formula	space group	system	method	surface energy [J m⁻²]
Y<sub>4</sub>In<sub>2</sub>Se<sub>7</sub>	C2/m	(1 1 2) face	r2SCAN+rVV10	0.69
MnPdGe	Ima2	(1 1 0) face	r2SCAN	1.15
NaLiO	Pnma	(100) surface	r2SCAN	0.53
AgTi<sub>3</sub>S<sub>6</sub>	P-31m	(2-1-12) face	r2SCAN	0.35